DFT results

Crystal & Space group & Method & Remark & top zone-centre optical mode [cm^-1] \\
\hline
SnPbSi2CGe3 & Cm & r2SCAN & without LO-TO splitting & 665 \\